According to PBEsol, α-lithium oxide (remark: doubtful) has an average lattice thermal conductivity at 300 K of 19.37 W/m-K and a mean κ_lat of the monoisotopic crystal at T = 300 K of 19.95 W/m-K.

At the PET-OMat-S (machine-learned potential) level, Zn2SSe in P-4m2 shows an average lattice thermal conductivity at 300 K of 15.42 W/m-K, a κ_L perpendicular to c at 300 K of 15.79 W/m-K, a c-axis lattice thermal conductivity at 300 K of 14.69 W/m-K and a mean κ_lat of the monoisotopic crystal at T = 300 K of 16.11 W/m-K.